Simulation summary

The (0 1 0) surface of ScAlO3 (scandium orthoaluminate) (#11) (6.5 Å slab) was studied in r2SCAN meta-GGA, where its ionization potential equals 5.67 eV.